Compound & Symmetry & observed & Theory & Remark & Result \\
\hline
strontianite (strontium carbonate) & Pnma & refractive index 1.62 (aragonite type, average over the principal directions), size of the birefringence 0.15 (strontianite, single crystal, at 589 nm) & DFT-HSE06 & - & electronic contribution to the dielectric constant 2.58; index of refraction 1.61; Δn 0.143; below-gap reflectance 0.054; electronic dipole polarizability 5.32 Å³ per formula unit \\
Ca2YSbO6 & R-3 & - & DFT-HSE06 & - & electronic contribution to the dielectric constant 3.49; index of refraction 1.87; Δn 0.024; below-gap reflectance 0.092; electronic dipole polarizability 14.5 Å³ per formula unit \\
Zn2GeSiN4 & I-4 & - & DFT-r2SCAN & - & electronic contribution to the dielectric constant 5.17; ionic permittivity 4.43; index of refraction 2.27; Δn 0.009; below-gap reflectance 0.151; electronic dipole polarizability 11.9 Å³ per formula unit \\
Ag2SeF6 & C2/m & - & DFT-r2SCAN & has imaginary modes & electronic contribution to the dielectric constant 3.31; index of refraction 1.82; Δn 0.068; below-gap reflectance 0.084; electronic dipole polarizability 13.6 Å³ per formula unit; highest LO frequency of the IR-active modes 496 cm⁻¹ \\
NaMnVO4 & Pnma & - & r²SCAN+U and HSE06 & - & electronic contribution to the dielectric constant 3.79; ionic permittivity 12.1; index of refraction 1.95; Δn 0.075; below-gap reflectance 0.103; electronic dipole polarizability 9.96 Å³ per formula unit \\
CaMgCoF6 & P-31c & - & r²SCAN+U and HSE06 & - & electronic contribution to the dielectric constant 2.06; ionic permittivity 3.86; index of refraction 1.44; Δn 0.021; below-gap reflectance 0.032; electronic dipole polarizability 7.18 Å³ per formula unit \\
copper(II) tungstate & P-1 & - & r²SCAN and HSE06 & - & electronic contribution to the dielectric constant 3.78; ionic permittivity 4.54; index of refraction 1.95; Δn 0.169; below-gap reflectance 0.103; electronic dipole polarizability 9.79 Å³ per formula unit \\
CuNiF5 & P-1 & - & PBEsol+U & - & electronic contribution to the dielectric constant 6.25; ionic permittivity 2.41; index of refraction 2.50; Δn 1.091; below-gap reflectance 0.184; electronic dipole polarizability 13.4 Å³ per formula unit \\